crystal	space group	system	functional	remark	highest Γ-point phonon frequency [cm⁻¹]
POFCl2	P2_1/c, #14	at 4 GPa	rVV10	without LO-TO splitting	1262